Q: What does r2SCAN+U ΔSCF, scaled to measurement give for monoclinic Sr2Mg(BO3)2 (space group C2/m, #12)?
A: The estimated energy of Ce³⁺'s lowest 4f-5d absorption is 3.52 eV.

Task: estimate the DFT-HSE06 result for orthorhombic Ag8CrSn3Te4S8 (space group Fmm2, #42).
Answer: computed band gap 0.57 eV